Calculated properties

Within r2SCAN+rVV10, the In-Sn compound In$_4$Sn in R$\bar{3}$m, no. 166 is found to have a D$_{calc}$ of 7.38 g/cm^3, an E$_{coh}$ of 2.77 eV atom⁻¹ and a density of states at the Fermi energy of 0.47 per eV per atom.
LiAgMgGeTe$_4$ in I$\bar{4}$, no. 82 was studied in DFT-r2SCAN, where its D$_{calc}$ equals 4.69 g/cm^3, its energy above the lowest-energy combination of other phases equals 6 meV per atom and its E$_{coh}$ equals 2.92 eV atom⁻¹.
Within r2SCAN+rVV10, Cs$_{10}$Hf$_5$O$_2$F$_{30}$ in C2/m, no. 12 is found to have a D$_{calc}$ of 5.38 g/cm^3, an energy above the lowest-energy combination of other phases of 113 meV per atom and an E$_{coh}$ of 5.06 eV atom⁻¹.
Within DFT-HSE06, CuBe$_{22}$BSe$_{24}$ in P$\bar{4}$2m, no. 111 is found to have a D$_{calc}$ of 4.40 g/cm^3 and an energy above the lowest-energy combination of other phases of 7 meV per atom.
Within r2SCAN+rVV10, rock-salt YTe in Fm-3m is found to have a D$_{calc}$ of 6.22 g/cm^3, an energy above the lowest-energy combination of other phases of 35 meV per atom, an E$_{coh}$ of 4.97 eV atom⁻¹ and a density of states at the Fermi energy of 0.56 per eV per atom.
Within DFT-r2SCAN, Al$_4$Si$_3$O$_{12}$ in I4$_1$22, no. 98 is found to have a D$_{calc}$ of 3.59 g/cm^3, an energy above the lowest-energy combination of other phases of 99 meV per atom and an E$_{coh}$ of 6.37 eV atom⁻¹.
Within r2SCAN+D4, AlVTe$_2$O$_8$ in P2$_1$/c, no. 14 is found to have a D$_{calc}$ of 4.99 g/cm^3 and an energy above the lowest-energy combination of other phases of -2 meV per atom.
Within DFT (LDA), AgAuInSb in P3m1 is found to have a D$_{calc}$ of 10.33 g/cm^3, an energy above the lowest-energy combination of other phases of 35 meV per atom and a density of states at the Fermi energy of 0.32 per eV per atom.
the potassium mercury fluoride KHg$_2$F$_5$ in P2$_1$/c, no. 14 was studied in DFT-r2SCAN, where its D$_{calc}$ equals 7.61 g/cm^3, its energy above the lowest-energy combination of other phases equals -12 meV per atom and its E$_{coh}$ equals 2.75 eV atom⁻¹.
Within DFT-r2SCAN, the calcium cobalt germanide CaCoGe in P4/nmm, no. 129 is found to have a D$_{calc}$ of 4.98 g/cm^3, an energy above the lowest-energy combination of other phases of 73 meV per atom, an E$_{coh}$ of 3.99 eV atom⁻¹ and a density of states at the Fermi energy of 0.49 per eV per atom.
Rb$_5$Ge$_2$H$_4$ in P$\bar{1}$, no. 2 was studied in DFT-r2SCAN, where its D$_{calc}$ equals 2.09 g/cm^3, its energy above the lowest-energy combination of other phases equals 134 meV per atom, its E$_{coh}$ equals 2.01 eV atom⁻¹ and its density of states at the Fermi energy equals 0.28 per eV per atom.
Mg3Al13O2 in P-3m1 was studied in DFT-r2SCAN, where its D$_{calc}$ equals 2.82 g/cm^3, its energy above the lowest-energy combination of other phases equals 63 meV per atom, its E$_{coh}$ equals 3.79 eV atom⁻¹ and its density of states at the Fermi energy equals 0.29 per eV per atom.
BiSbSe$_3$ in R3m, no. 160 was studied in r2SCAN+rVV10, where its D$_{calc}$ equals 6.67 g/cm^3, its energy above the lowest-energy combination of other phases equals 13 meV per atom and its E$_{coh}$ equals 3.02 eV atom⁻¹.
Within DFT-r2SCAN, Gd2Fe3Ni7 in P2/m is found to have a D$_{calc}$ of 8.85 g/cm^3, an energy above the lowest-energy combination of other phases of 12 meV per atom, an E$_{coh}$ of 4.78 eV atom⁻¹ and a density of states at the Fermi energy of 0.53 per eV per atom.
ordered Sn$_{0.75}$Ge$_{0.25}$Te in R3m, no. 160 was studied in r2SCAN+rVV10, where its D$_{calc}$ equals 6.25 g/cm^3, its energy above the lowest-energy combination of other phases equals 19 meV per atom and its E$_{coh}$ equals 3.27 eV atom⁻¹.
Within r2SCAN+rVV10, the Pt-Hg-Zn compound PtHgZn in Pmmm, no. 47 is found to have a D$_{calc}$ of 13.18 g/cm^3, an E$_{coh}$ of 3.11 eV atom⁻¹ and a density of states at the Fermi energy of 0.256 per eV per atom.